Calculated properties

Task: estimate the r2SCAN+rVV10 result for the reaction [C4H10O3P]* + Ru(PhEt)(Et-chd) → [C4H10O3P]Ru(PhEt)* + Et-chd (Ru(PhEt)(Et-chd) = (1-ethyl-1,4-cyclohexadiene)(ethylbenzene)ruthenium) at a full inhibitor layer of butylphosphonic acid (bound by BuPO3H2 + OH* → PC4H10O3* + H2O; 0.7 per nm²) on methylated amorphous SiO2 (a model of SiOCH), with 2.8 Si-CH3 and 1.4 OH per nm² (1.45 nm² cell) (remark: not checked against measurements; from a constrained structure, not a true saddle; one patch of a glass that a learned potential made; the constraint may raise the top; the products lie above the transition state; the slab may have a lower form).
Answer: transition-state energy (relative to the separated reactants) 2.03 eV